Computed values

Crystal & System & Theory & Remark & Transition-state energy (relative to the separated reactants) [eV] & Shift of the transition-state energy by the inhibitor (inhibited less uninhibited surface, each at its best site) [eV] \\
\hline
amorphous HfO$_2$ surface bearing 6.7 OH groups per nm² & reaction O-H* + Hf(NEtMe)4 → O-Hf(NEtMe)3* + HNEtMe (Hf(NEtMe)4 = tetrakis(ethylmethylamido)hafnium) at a full inhibitor layer of acetic acid (bound by AcOH + OH* → C2H3O2* + H2O; 6.7 per nm²), less one molecule per cell,, slab cell with a surface area of 1.19 nm² & r2SCAN+rVV10 & not checked against measurements; a surface atom is drawn up, over an unknown barrier; from a constrained structure, not a true saddle; one patch of a glass that a learned potential made; the true top may be higher & 0.03 & 2.19 \\